V<sub>2</sub>SiMoC<sub>4</sub> [P3m1, No. 156] (biaxial ε<sub>∥</sub> = -1%, (0001) plane) was studied in SCAN+rVV10, where its density of states within about 0.2 eV of the Fermi energy equals 0.438 states/eV per atom, its energy difference ΔE with respect to the unstrained lattice equals 2.518 meV per atom and its mean in-plane stress σ<sub>∥</sub> (positive = tensile) equals -3.459 GPa.